Computed values

When Mg substituting for Si at the (113) twin boundary in C54 TiSi2 (1.4 solute atoms per nm², with a the shortest axis and c the longest) is calculated with DFT (PBEsol) (remark: not checked against measurements), the segregation energy from the same sort of site in bulk TiSi2 (negative if bound) (most stable site) is -1.57 eV.